{"compound": "orthorhombic Nb-W-Ir compound Nb6WIr", "space_group": "Amm2", "system": "Sn substituting for Nb (site 2 of 4), 4.17% Sn", "method": "HISS", "DOS within ~0.4 eV of EF [states/eV per atom]": 0.458}